Computed values

PI$_{2}$⁺ → I⁺ + PI in the gas phase by ωB97M-V//ωB97X-D3(BJ) (remark: not checked against measurements) -> E$_{diss}$ at 0 K 4.17 eV
dissociation of TiOF$_{2}$⁻ into TiOF and F⁻ in the gas phase by ωB97M-V//ωB97X-D3(BJ) (remark: not checked against measurements; unsure, as CCSD(T) disagrees) -> E$_{diss}$ at 0 K 4.78 eV